DFT results

Sn2Si5C2Ge5 (P1), neutral Ge-on-Sn antisite (next to 4 Ge), 28-atom cell / GFN1-xTB (tight binding) / density of states within about 0.4 eV of the Fermi level 0.138 states/eV per atom
orthorhombic VCoO4 (Cmcm, #63), (110) surface plane, 13.5-Å-thick slab / HSE06 / theoretical band gap 1.92 eV
rhombohedral Pt3Ti4 (R-3, #148), manganese on the titanium site (site 2 of 3), 1 of 16 replaced / MACE-MPA-0 (machine-learned potential) / substitution energy 0.29 eV
MoV, (001)-oriented slab, around 12 Å thick, {100} surface in the parent cubic setting / r2SCAN / density of states within about 0.2 eV of the Fermi level 1.191 states/eV per atom
hexagonal Cd3CuSc3Si2 (P-62m, #189) / SevenNet-l3i5 (machine-learned potential) / energy of formation -0.45 eV per atom
tetragonal TaCrSr2O6 (I4/m, #87), indium on the strontium site, 1 of 8 replaced / r2SCAN (remark: not the ground state) / largest spin moment on one atom 2.496 μB
IrAu2Zn5 (I4/mmm), (100) surface, 10.0 Å film / r2SCAN / density of states within about 0.2 eV of the Fermi level 0.252 states/eV per atom
cubic TiAu3NaTe4 (P-43m, #215), arsenic on the tellurium site, 1 of 16 replaced / PBEsol / substitution energy 0.63 eV
NbS3-I (P-1, #2), manganese on the niobium site (site 2 of 2), 1 of 8 replaced / HSE06 / net spin moment of the cell 4 μB / largest spin moment on one atom 3.899 μB
tetragonal Cr5V4 (I4/mmm, #139), (110) surface plane, 18.3-Å-thick slab / LDA / density of states within about 0.2 eV of the Fermi level 0.861 states/eV per atom
Pd14InSb (P4/mmm), neutral In-on-Pd antisite (site 4 of 5), 32-atom cell, from the pure elements / PET-OMat-S (machine-learned potential) / defect formation energy -1.89 eV
Pd (R-3m), (0001) surface, 13.6 Å film / EAM (force field) / surface energy 1.21 J/m² [experiment: Pd (fcc, Fm-3m): mean surface energy = 2.1 J/m²]
tetragonal Ga6Sr (P4/mmm, #123) / optB88-vdW (remark: doubtful: it includes the strain energy of another functional's geometry) / energy of formation -0.28 eV per atom
Nb5Ta2, (0001)-oriented slab, parent-cubic {111} orientation, thickness of about 13 Å, with replacement of the outermost tantalum by vanadium / HISS (remark: doubtful: the result may owe much to the strain of another method's geometry) / net moment 0.17 μB per atom
monoclinic Al3Ag4 (Cm, #8) / HSE06 / theoretical band gap 0.00 eV
rhombohedral GeBi2Te4 (R-3m, #166), tungsten on the bismuth site, 1 of 8 replaced / rVV10 / substitution energy 2.48 eV